According to optB88-vdW//rev-vdW-DF2, SiClOH(ads) on Si-terminated WSi2(112), tetragonal phase (remark: the same calculation in rev-vdW-DF2 missed its lab check) has a formation energy (against H2O(g), SiH4(g), HCl(g) and H2(g)) of -2.37 eV.